MgZr2N [C2/m] by MS0 (remark: doubtful) => formation energy -0.93 eV/atom
In2Se5 [Cc] by DFT-r2SCAN (remark: doubtful: it includes the strain energy of another functional's geometry) => formation energy -0.47 eV/atom
C7F5N [Pc] by rVV10 => formation energy -0.53 eV/atom
WRe2S2Se2Te2 [P3m1] by optB88-vdW (remark: doubtful: it includes the strain energy of another functional's geometry) => formation energy -0.17 eV/atom
AgLi2LaBi2 [P-3m1] by PET-OMAD-S (machine-learned potential) => formation energy -0.59 eV/atom
Ca4BiSe2Cl [I4/mmm] by DFT-PBEsol => formation energy -1.71 eV/atom
B2 TiPt [Pm-3m] by LAK (remark: doubtful: it includes the strain energy of another functional's geometry) => formation energy -0.83 eV/atom
Pt3Ge [P6_3/mmc] by vdW-DF-cx (remark: doubtful: it includes the strain energy of another functional's geometry) => formation energy -0.14 eV/atom
InAl4PSb4 [R3m] by DFT (LDA) (remark: doubtful: it includes the strain energy of another functional's geometry) => formation energy -0.17 eV/atom
Co2Si [P6_3/mmc] by DFT-PBEsol => formation energy -0.47 eV/atom [expt.: Co2Si (Pnma): formation enthalpy -27.6 kcal/mol (298 K, listed as formation energy)]
Ag3AuIn5Sn3 [Cm] by DFT-PBEsol => formation energy -0.08 eV/atom
KNaBi2Ti4O12 [Amm2] by DFT-r2SCAN => formation energy -2.68 eV/atom
Ca2Ga6SiGe [Amm2] by r2SCAN-L (remark: doubtful: it includes the strain energy of another functional's geometry) => formation energy -0.29 eV/atom
IrSeBr [Pmmn] by DFT (LDA) (remark: doubtful: it includes the strain energy of another functional's geometry) => formation energy -0.40 eV/atom
Ru5InAl4 [P4/mmm] by BLYP (remark: doubtful: it includes the strain energy of another functional's geometry) => formation energy -0.44 eV/atom
ScNbP2 [P4/mmm] by DFT-PBEsol => formation energy -1.12 eV/atom
In3AlSb2As2 [P3m1] by PET-MAD-S 1.6 (machine-learned potential) => formation energy -0.30 eV/atom
Pb3Hg5Te8 [P3m1] by DFT-PBEsol => formation energy -0.12 eV/atom
In2Al5P7 [R3m] by PET-OMAD-S (machine-learned potential) => formation energy -0.44 eV/atom
MgAgScSe3 [Cm] by DFT-HSE06 (remark: doubtful: it includes the strain energy of another functional's geometry) => formation energy -1.24 eV/atom
Zr2AgAuZn4 [Amm2] by MACE-MPA-0 (machine-learned potential) => formation energy -0.29 eV/atom
K2MnBr4 [I4/mmm] by DFT (LDA) (remark: not the ground state; doubtful: it includes the strain energy of another functional's geometry) => formation energy -1.43 eV/atom
VWNbS6 [Cm] by r2SCAN+D3(BJ) (remark: doubtful: it includes the strain energy of another functional's geometry) => formation energy -1.10 eV/atom
CoNiCl6 [R-3m] by MACE-MPA-0 (machine-learned potential) (remark: doubtful: it includes the strain energy of another functional's geometry) => formation energy -0.59 eV/atom
ZnV2Se4 [C2/m] by PET-OMat-S (machine-learned potential) => formation energy -0.63 eV/atom
LuMn2Sn2 [I4/mmm] by DFT-r2SCAN (remark: not the ground state) => formation energy -0.24 eV/atom
ZrPt2S2Se4 [P3m1] by vdW-DF3-opt1 (remark: doubtful: it includes the strain energy of another functional's geometry) => formation energy -0.80 eV/atom
CaMgAg3AuIn2 [R3m], R3m ordered phase, 17% dissimilar pairs by DFT-r2SCAN (remark: doubtful: it includes the strain energy of another functional's geometry) => formation energy -0.31 eV/atom
InMn2Rh3 [P4/mmm] by LAK (remark: doubtful: it includes the strain energy of another functional's geometry) => formation energy -0.49 eV/atom
Sc3FeIn [Pm-3m] by DFT-HSE06 (remark: doubtful: it includes the strain energy of another functional's geometry) => formation energy 0.14 eV/atom
Hg5BeS3Se3 [P3m1] by SCAN (remark: doubtful: it includes the strain energy of another functional's geometry) => formation energy -0.25 eV/atom
Sn4P5 [C2/m] by WC (remark: doubtful: it includes the strain energy of another functional's geometry) => formation energy 0.12 eV/atom